Q: What does RPBE give for rhombohedral Si2CGe [R3m, No. 160] (+4.5% biaxial strain in the (0001) plane)?
A: The density of states within about 0.2 eV of the Fermi energy is 0.060 states/eV per atom.

Q: What does DFT (PBEsol) give for hexagonal protactinium mononitride [P63/mmc, No. 194]?
A: The density of states within about 0.2 eV of the Fermi energy is 1.046 states/eV per atom, the shear modulus (VRH average) is 63.67 GPa, the Hill-averaged Young's modulus is 173.1 GPa, the energy difference ΔE vs. the rock salt (B1) structure is 487.9 meV per atom, the Poisson's ratio from the Hill-averaged bulk and shear moduli is 0.359 and the aggregate compressional wave velocity V_P is 4.604 km/s.

Q: What does DFT (LDA) give for trigonal Sc2VN3 [P-3m1, No. 164]?
A: The density of states within about 0.2 eV of the Fermi energy is 0.270 states/eV per atom.

Task: estimate the DFT (PBE) result for orthorhombic AuSe2 [Pnnm, No. 58].
Answer: density of states within about 0.2 eV of the Fermi energy 0.486 states/eV per atom, direction-averaged Drude plasma frequency 4.085 eV and orientation-averaged ρλ product 18.01 10⁻¹⁶ Ω m²

Task: estimate the DFT (PBEsol) result for tetragonal TiVO4 [I-4m2, No. 119] (+2.4% uniaxial strain along [001]).
Answer: density of states within about 0.2 eV of the Fermi energy 0.544 states/eV per atom, spin polarization ratio near the Fermi energy 96.51 % and maximum local spin moment 0.951 Bohr magnetons

Task: estimate the DFT (PBEsol) result for trigonal HgMnSe2 [P3m1, No. 156].
Answer: density of states within about 0.2 eV of the Fermi energy 0.052 states/eV per atom, spin polarization ratio near the Fermi energy 16.12 % and maximum local spin moment 4.154 Bohr magnetons

Task: estimate the DFT (PBEsol) result for cubic lutetium monosulfide [F-43m, No. 216].
Answer: density of states within about 0.2 eV of the Fermi energy 0.477 states/eV per atom, Fermi velocity averaged over the Fermi surface 6.084 10⁵ m/s and energy difference ΔE vs. the rock salt (B1) structure 457.9 meV per atom

Task: estimate the DFT (LDA) result for monoclinic ScBN2 [C2/m, No. 12] (-1.2% biaxial strain in the (001) plane).
Answer: density of states within about 0.2 eV of the Fermi energy 0.148 states/eV per atom

Q: What does DFT (r2SCAN) give for orthorhombic ScZrGa2 [Pmmm, No. 47] (+2% biaxial strain in the (001) plane)?
A: The density of states within about 0.2 eV of the Fermi energy is 0.631 states/eV per atom and the Fermi velocity averaged over the Fermi surface is 3.942 10⁵ m/s.

Q: What does DFT (LDA) give for trigonal B4N3P [P3m1, No. 156]?
A: The density of states within about 0.2 eV of the Fermi energy is 0.077 states/eV per atom.

Q: What does DFT (PBEsol) give for B20 PtAl [P213, No. 198] (remark: doubtful)?
A: The density of states within about 0.2 eV of the Fermi energy is 0.166 states/eV per atom.

Q: What does BLYP give for orthorhombic TiW3N2 [Imm2, No. 44]?
A: The density of states within about 0.2 eV of the Fermi energy is 0.363 states/eV per atom.

Q: What does DFT (r2SCAN) give for tetragonal CSi5 [I-4m2, No. 119] (+0.75% shear strain between [100] and [001])?
A: The density of states within about 0.2 eV of the Fermi energy is 0.039 states/eV per atom.

Task: estimate the DFT (PBEsol) result for hexagonal TiCo [P-6m2, No. 187].
Answer: density of states within about 0.2 eV of the Fermi energy 1.388 states/eV per atom and Fermi velocity averaged over the Fermi surface 2.203 10⁵ m/s

Q: What does DFT (PBE) give for monoclinic AuAg3Sn4 [P2/m, No. 10] (on the lattice of AuCu3Sn4)?
A: The density of states within about 0.2 eV of the Fermi energy is 0.286 states/eV per atom.

Task: estimate the DFT (LDA) result for tetragonal SnCd3Se3Te [P4mm, No. 99].
Answer: density of states within about 0.2 eV of the Fermi energy 0.203 states/eV per atom